Simulation summary

Pb substituting for In (site 2 of 2) in Sc9In3N2 (P-3m1) (1 in 6) was studied in r2SCAN, where its density of states within about 0.4 eV of the Fermi level equals 0.822 states/eV per atom. An As atom occupying a Ge lattice site ($\mathrm{As_{Ge}}$) (site 1 of 3) in Ni$_{3}$PdSr$_{2}$Ge$_{4}$ (#21) (on 1 of 12 sublattice sites) was studied in HSE06, where its density of states within about 0.4 eV of the Fermi level equals 0.398 states/eV per atom.